First-principles data

AuPSe4 (P-1) by LDA → volume per atom 26 A^3/atom